DFT results

[r²SCAN+rVV10] Si(100)-(2×1) surface made up of H–Si–Si–NH2 dimers with all NH2 groups on one side of the row, band of the antisymmetric C-H stretch of CH3 bonded to Si (6 modes per cell) at the reacting site after the step N-H* + SiMe3(NMe2) → N-SiMe3* + HNMe2, 1.2 nm² supercell (remark: the product may have lower forms): harmonic wavenumber (intensity-weighted mean) = 3093 cm-1, anharmonic wavenumber (Morse estimate) = 2966 cm-1, harmonic wavenumber with D in place of H = 2287 cm-1